First-principles data

Ti2ZnGe (P4/mmm) by DFT-LDA → density of states within about 0.2 eV of the Fermi level 0.691 states/eV per atom, mean Fermi velocity 3.730 10⁵ m/s
CoPd3 (I4/mmm) by optB86b-vdW → density of states within about 0.2 eV of the Fermi level 1.161 states/eV per atom, mean Fermi velocity 2.880 10⁵ m/s, spin polarisation near the Fermi level -61.99 %, largest spin moment on one atom 2.048 μB; vs experiment: CoPd3 (phase not stated): ordered moment 1.92 μB (for Co, neutron diffraction)
HfTaCSb (P6_3mc), at the lattice parameters of HfZrCSb by GGA-PBEsol → density of states within about 0.2 eV of the Fermi level 0.469 states/eV per atom
Mo2N (P-31m), on the lattice of V2N by HSE → density of states within about 0.2 eV of the Fermi level 0.421 states/eV per atom